Computed values

Pt4Ge3As2Se3 in R3 by DFT (r2SCAN) -> density 10.40 g/cm³, energy above competing phases 13 meV/atom, cohesive energy 4.57 eV/atom
Hg₃PbBi₄ in Im3̄m by DFT-PBE -> density 11.67 g/cm³, energy above competing phases 122 meV/atom, cohesive energy 1.57 eV/atom, states at Fermi level 0.61 per eV per atom
Ba3Au in P-3m1 by DFT (r2SCAN) -> density 4.63 g/cm³, cohesive energy 2.78 eV/atom
PdGeO₃ in Pmma by DFT (r2SCAN) -> density 5.81 g/cm³, energy above competing phases 148 meV/atom, cohesive energy 4.48 eV/atom
Ag₅VS₄Cl₂ in Amm2 by r2SCAN+rVV10 -> density 5.16 g/cm³, energy above competing phases 7 meV/atom, cohesive energy 3.51 eV/atom
chalcopyrite AgGaS2 in I-42d by r2SCAN+rVV10 -> density 4.73 g/cm³, energy above competing phases -72 meV/atom, cohesive energy 3.71 eV/atom [measured: density = 4.7 g/cm³ (chalcopyrite, 298 K)]
CuI₇ in Cm by r2SCAN+rVV10 -> density 5.21 g/cm³, cohesive energy 1.79 eV/atom
AcTaO₄ in I4₁/a by DFT (r2SCAN) -> density 8.54 g/cm³, energy above competing phases 25 meV/atom, cohesive energy 7.31 eV/atom
CsSrH3 in Pm-3m by r2SCAN+rVV10 -> density 3.30 g/cm³, energy above competing phases 30 meV/atom, cohesive energy 2.45 eV/atom
antifluorite Be₂C by DFT (r2SCAN) -> density 2.47 g/cm³, energy above competing phases -289 meV/atom, cohesive energy 5.36 eV/atom [measured: density = 2.44 g/cm³ (ceramic, true specific gravity), cohesive energy = 5.12 eV per atom (cubic, atomization energy from thermochemical data at 298 K)]
W₃P in I4̄2m by DFT (r2SCAN) -> density 16.63 g/cm³, energy above competing phases 104 meV/atom, cohesive energy 6.93 eV/atom, states at Fermi level 0.57 per eV per atom
NaPd2Tl3 in P6/mmm by DFT (r2SCAN) -> density 9.26 g/cm³, cohesive energy 2.67 eV/atom, states at Fermi level 0.432 per eV per atom
BeThB₂O₆ in P2₁ by DFT (r2SCAN) -> density 6.90 g/cm³, energy above competing phases 50 meV/atom, cohesive energy 7.04 eV/atom
orthorhombic Cu2GeSe3 in Imm2 by r2SCAN+rVV10 -> density 5.69 g/cm³, energy above competing phases 13 meV/atom, cohesive energy 3.69 eV/atom [measured: density = 5.57 g/cm³]
Cs2NaTlF6 in R-3m by DFT (r2SCAN) -> density 5.30 g/cm³, cohesive energy 3.65 eV/atom
CuIrTe₃ in R3m by DFT-PBE -> density 8.34 g/cm³, energy above competing phases 68 meV/atom, cohesive energy 3.75 eV/atom, states at Fermi level 0.78 per eV per atom